Simulation summary

cubic Si (space group Fd-3m), Ca interstitial at the interstitial-type Frank partial dislocation, Burgers vector 1/3⟨111⟩, line along ⟨110⟩, fault plane (111), core structure: 5/7 ring, with every atom fourfold, one defect per 15.4 Å of line; r2SCAN; dNN(Ca) at the dislocation core, q = +2: 2.86 Å; Löwdin atomic charge of Ca at the dislocation core (defect charge state +2): 1.75 e; distance r from the core center, most stable site, charge state +2: 2.5 Å; excess Voronoi cell volume in the defect-free core at its preferred segregation site (charge state +2): 3.8 %